formula & space group & system & experiment & method & result \\
\hline
monoclinic ordered CdSb$_{0.5}$As$_{1.5}$ & C2, #5 & (100) slab & - & r2SCAN+rVV10 & surface energy 0.72 J m-2 \\
tetragonal TiLiO$_{2}$ & P-4m2, #115 & - & - & r2SCAN & maximum atomic magnetic moment μ$_{max}$ 0.50 μB; magnetisation μ$_{0M}$ 0.08 T; spin polarization ratio at the Fermi energy (absolute value) 78 %; ferromagnetic stabilization energy relative to the lowest competing magnetic order -32 meV per magnetic atom \\
Cs2Hg2ZnGeTe6 & C2/c & temperature: 300 & - & Boltzmann equation in PET-MAD, on a structure that the potential relaxed and DFT didn't & average phonon thermal conductivity at 300 K from Boltzmann transport with an ML potential 0.29 W/mK; largest principal value of the lattice thermal conductivity tensor at 300 K (machine learning interatomic potential, phonon BTE) 0.34 W/mK; κ$_{L}$ along the lowest-κ direction at 300 K (MLIP, BTE) 0.22 W/mK; ratio of largest to smallest principal lattice thermal conductivity at 300 K from the phonon Boltzmann equation with a machine-learnt potential 1.54; direction-averaged LTC in the isotopically pure limit at 300 K (MLP-based phonon BTE) 0.30 W/mK; average phonon linewidth as a percentage of frequency at 300 K from a BTE calculation with a machine learning potential (MLP) 5.60 % \\
ScIr3B & Pm-3m & - & - & r2SCAN & shear modulus μ 132 GPa; Young's modulus E 338 GPa \\
LiBiS2 & Fd-3m & - & - & HSEsol & mean atomic volume 20.8 A^3/atom \\
tetragonal Ga$_{4}$Mg$_{2}$Li & I4/mmm, #139 & - & - & r2SCAN & mass per unit volume 4.51 g/cm^3; formation energy with respect to competing phases 110 meV per atom; cohesive energy of the solid 2.46 eV/atom; D(E$_{F}$) 0.31 per eV per atom \\
MgGa2Si2As4 & C2/m & temperature: 300 & - & r2SCAN+rVV10 & κ$_{L}$,c(300 K) from DFT (r2SCAN) + phonon BTE 6.84 W/mK \\
orthorhombic VF$_{2}$ & Pmn2$_{1}$, #31 & - & VF2 (tetragonal, P42/mnm): density = 3960 kg/m³, or 3.96 g/cm³ & r2SCAN+U & mass per unit volume 3.87 g/cm^3; formation energy with respect to competing phases 22 meV per atom \\
tetragonal NbTl$_{2}$I$_{5}$ & P4/mmm, #123 & - & - & r2SCAN+rVV10 & mass per unit volume 5.55 g/cm^3; formation energy with respect to competing phases 151 meV per atom; cohesive energy of the solid 2.87 eV/atom \\
monoclinic PbIn$_{3}$Ni$_{4}$TiZr$_{3}$Li$_{3}$ & Cm, #8 & - & - & HSE06 & theoretical E$_{g}$ 0.65 eV \\
AgCu2PSe4 & Pmn21 & - & - & r2SCAN & E$_{form}$ -0.19 eV/atom \\
tetragonal Au$_{2}$CaO$_{4}$ & I4$_{1}$/a, #88 & - & - & B3LYP & E$_{form}$ -1.14 eV/atom \\
RbSn3Sb3 & Cmc21 & - & - & HSE06 & theoretical minimum direct energy gap 1.15 eV; mass per unit volume 5.05 g/cm^3; formation energy with respect to competing phases -30 meV per atom \\
monoclinic SnZrO$_{4}$ & Pc, #7 & - & - & r2SCAN & mean atomic volume 11.8 A^3/atom \\
cubic AuBa$_{2}$P & Fm-3m, #225 & temperature: 300, mass of: Ba, mass: 226.0 & - & Boltzmann equation in r2SCAN+rVV10, with Ba's mass set to 226 & directionally averaged κ$_{L}$ at 300 K from the r2SCAN phonon BTE with one element's mass altered 1.20 W/mK; phonon thermal conductivity κ$_{ph}$ in the highest-κ direction at 300 K, from the Boltzmann equation with r2SCAN and a modified mass for one element 1.20 W/mK; lattice thermal conductivity along the least conductive direction at 300 K (BTE, r2SCAN, one element's atomic mass modified) 1.20 W/mK; κ$_{L}$,max/κ$_{L}$,min at 300 K (r²SCAN, BTE, mass of one element modified) 1.00; direction-averaged κ$_{L}$ at 300 K without isotope scattering (r2SCAN phonon BTE, modified atomic mass for one element) 1.21 W/mK; average frequency-normalised phonon broadening at 300 K from Boltzmann transport in r2SCAN with a modified mass for one element 3.05 % \\
cubic IrRuZrEr & F-43m, #216 & (211) slab & - & r2SCAN & surface energy 2.08 J m-2 \\
orthorhombic TaTiRbO$_{5}$ & Pnma, #62 & - & - & HSE06+D3 & theoretical E$_{g}$ 4.85 eV \\
rhombohedral Ga$_{4}$CdSb$_{4}$Se & R3m, #160 & - & - & perturbation theory (r2SCAN) & electronic dielectric constant supplied to AMSET 13.2 \\
2H-SiC & - & carriers: both & - & a model fitted to full electron-phonon transport (PBEsol, on bands fitted to HSE06's) & peak directionally averaged thermoelectric power factor for electrons, predicted by a model fit to full matrix elements 79 μW/(cm K²) \\
tetragonal TiCa$_{2}$O$_{4}$ & I4/mmm, #139 & - & - & B3LYP & mean atomic volume 12.6 A^3/atom \\
tetragonal Tl$_{2}$ZnIr & P4$_{2}$/mnm, #136 & - & - & r2SCAN & mass per unit volume 12.42 g/cm^3; formation energy with respect to competing phases 167 meV per atom; cohesive energy of the solid 3.14 eV/atom \\
hexagonal VS & P6$_{3}$/mmc, #194 & - & - & HSE06 & theoretical E$_{g}$ 2.63 eV \\
MnHg2In4Pb2 & P2/m & wavelength: 633, thickness: 10 & - & r2SCAN, for the best-conducting or the mean polarisation & lowest plasmon energy for the electric field along the most conductive direction or averaged over directions 11.23 eV \\
hexagonal BeAu$_{2}$Pt$_{2}$ & P6$_{3}$/mmc, #194 & - & - & r2SCAN & mass per unit volume 17.72 g/cm^3; cohesive energy of the solid 4.70 eV/atom; D(E$_{F}$) 0.343 per eV per atom \\